Within PBE0, a Cl–F defect pair (Cl_O–F_i) in monoclinic ZrO2 (remark: F_i(+1) can rearrange into a lower defect; F_i can rearrange into a lower defect) is found to have a binding energy (positive if they attract) (Cl_O(+1) + F_i(+1) → Cl_O–F_i(+2)) of 1.92 eV.
Within r2SCAN, the (110) surface of CsCl-type ScAg (ScAg-terminated, with ScAg beneath) is found to have an outer atoms move out from slab middle (Sc) of 0.03 Å and an outer atoms move out from slab middle (Ag) of -0.17 Å.
Within HSE06, antisite Y on the Ba sublattice in orthorhombic barium yttrium telluride BaY2Te4 (#62) is found to have a transition level above valence band (+1/0) of 1.38 eV and a transition level below conduction band (+1/0) of 0.03 eV.
The (101) surface of LaB2C2 (P4/mbm) (ending in BC over BC) was studied in r2SCAN, where its work function equals 3.66 eV.
Within r2SCAN+rVV10, a random alloy of Ba2.238Ca0.762SnO (#221) (remark: HSE06's gap comes out narrower than the semilocal one, so one of them is wrong) is found to have a mixing energy of 46.8 meV/atom, an interaction parameter of 0.412 eV per shared site, a density of 5.28 g/cm³ and a volume above Vegard's law of 1.4 %.
A Mg-on-La substitution in rhombohedral SrLaSbTe (#160) was studied in HSE06, where its transition level above valence band (0/-1) equals 0.03 eV and its transition level below conduction band (0/-1) equals 0.89 eV.
Within r2SCAN+rVV10 with HSE06 band edges, a S vacancy in hexagonal W3Se4S2 (#187) (remark: further charges may be stable; The perfect crystal gains by a distortion that a defect or a carrier set off in another calculation, so it is probably unstable at 0 K, and these numbers are for the undistorted form) is found to have a transition level above valence band (0/-1) of 0.90 eV and a transition level below conduction band (0/-1) of 0.18 eV.
Within HSE06, an Y self-interstitial in hexagonal Y2O2S is found to have a transition level above valence band (0/-1) of 4.13 eV, a transition level below conduction band (0/-1) of 0.01 eV, a transition level above valence band (-1/-2) of 4.14 eV and a transition level below conduction band (-1/-2) of 0.00 eV.
The (10-11) surface of V10Si6C (P-31m) (ending in V over VSi) was studied in r2SCAN, where its outer atoms move out from slab middle (V) equals -0.28 Å.
Within r2SCAN+rVV10, the (10-1) surface of monoclinic BiTeSe (#12) (Te-terminated, with Bi beneath, from the bulk band edges) is found to have an ionization potential of 4.94 eV.
Within HSE06, an O–Te defect pair (O_P–Te_P) in cubic GaP is found to have a metastable transition level above valence band (+2/+1) of 1.12 eV and a metastable transition level below conduction band (+2/+1) of 1.12 eV.
Within r2SCAN, the (10-10) surface of hcp Sc (Sc-terminated, with Sc beneath) is found to have a surface energy of 1.37 J/m².
Al on Si's site in Ag2SiSe3 (P21/c) (in the growth that favours it most) was studied in r2SCAN with HSE06 band edges, where its formation energy with Fermi level in mid gap equals 0.13 eV.
Within r2SCAN+rVV10 with HSE06 band edges, interstitial H in monoclinic As2Se3 (#12) (in the growth regime where the defect forms most readily) is found to have a formation energy with Fermi level in mid gap of 1.35 eV.
Within HSE06, the (100) surface of monoclinic Sr2Ge3O8 (#12) (Sr-terminated, with O beneath, from the bulk band edges) is found to have an electron affinity of -1.26 eV.
Within r2SCAN with HSE06 band edges, Zn on Cu's site in Sr3Mg2Cu2As4 (P-3m1) (in the growth that favours it most) is found to have a formation energy with Fermi level at valence band top (charge +1) of 0.07 eV.
Within r2SCAN with HSE06 band edges, a Mg-on-In substitution in cubic indium gallium arsenide InGa7As8 (#216) is found to have a transition level above valence band (0/-1) of 0.03 eV and a transition level below conduction band (0/-1) of 1.02 eV.
Within r2SCAN, the (10-10) surface of hexagonal intermetallic HfSn2 (#180) (terminated by half a layer of Hf, with 2 Sn beneath) is found to have a tensile surface stress averaged over directions of 0.7 N/m.
Se on Si's site next to interstitial Si in diamond cubic Si (Fd-3m) was studied in HSE06 (remark: Se_Si–Si_i(0) has rearranged away from the named sites), where its net spin moment (charge 0) equals 0 μB.
A N self-interstitial in tetragonal barium hafnium nitride BaHfN2 (#129) (in the growth regime where the defect forms most readily) was studied in r2SCAN with HSE06 band edges (remark: further charges may be stable), where its formation energy with Fermi level at valence band top (charge +1) equals 1.48 eV, its formation energy with Fermi level at valence band top (charge 0) equals 2.58 eV, its formation energy with Fermi level at valence band top (charge -1) equals 3.89 eV, its formation energy with Fermi level at valence band top (charge -2) equals 6.67 eV and its formation energy with Fermi level at valence band top (charge -3) equals 8.80 eV.
Within HSE06, the (110) surface of tetragonal strontium gallium tantalum oxide Sr2GaTaO6 (#87) (Sr2O2-terminated, with O beneath, from the bulk band edges) is found to have an ionization potential of 5.07 eV.
A N vacancy in orthorhombic calcium vanadium nitride Ca3VN3 (#63) (Wyckoff site 8g, x = 0.19, y = 0.62, z = 0.25) was studied in r2SCAN with HSE06 band edges, where its emission width at 300 K (hole capture at charge 0) equals 0.34 eV.
The (100) surface of UAl2 (Fd-3m) (ending in half a plane of U over 2 Al) was studied in r2SCAN, where its moment within spheres of topmost atoms (U) equals 2.71 μB.
Within r2SCAN, a Ba–Sn defect pair (Ba_Hf–Sn_Hf) in m-HfO2 is found to have a transition level above valence band (-1/-2) of 1.09 eV.
Within r2SCAN+rVV10 with HSE06 band edges, a F-on-S substitution in rhombohedral potassium terbium sulfide KTbS2 (#166) (in the growth regime where the defect forms most readily) is found to have a formation energy with Fermi level at valence band top (charge +1) of -1.97 eV and a formation energy with Fermi level at valence band top (charge 0) of 1.17 eV.
The (001) surface of tetragonal intermetallic MnCoGa (#107) (Ga-terminated, with Co beneath and, on the other side, Mn-terminated, with Co beneath) was studied in r2SCAN, where its mean surface energy equals 1.53 J/m² and its mean tensile surface stress averaged over directions equals 3.1 N/m.
Within HSE06, a B–Sn defect pair (B_Ga–Sn_Ga) in zinc-blende GaAs (#216) is found to have a net spin moment (charge +1) of 0 μB.
Within r2SCAN, B on N's site next to Be on B's site in h-BN (P63/mmc) is found to have a transition level above valence band (0/-1) of 2.43 eV and a transition level above valence band (-1/-2) of 3.79 eV.
A neutral P vacancy in BaCoP2O7 (P-1) (site 2i at 0.29 0.69 0.9, P-rich) was studied in r2SCAN+U, where its unrelaxed formation energy equals 16.07 eV and its change of net moment equals 1 μB.
Within r2SCAN+rVV10, monoclinic intermetallic Ba4PdCu (#10) is found to have a nearest neighbours (Ba–Pd) of 3.13 Å and a nearest neighbours (Ba–Cu) of 3.20 Å.
Within r2SCAN, a self-trapped hole in rhombohedral potassium thallium oxide KTlO2 (#166) is found to have a trapping energy of 0.26 eV.
Within r2SCAN with HSE06 band edges, an Al-on-Si substitution in burpalite (Na2CaZrSi2O7F2) (crystallographic site 4e, x/a = 0.35, y/b = 0.62, z/c = 0.83) (remark: further charges may be stable) is found to have a unpaired electrons (charge 0) of 1 and a unpaired electrons (charge -1) of 0.00.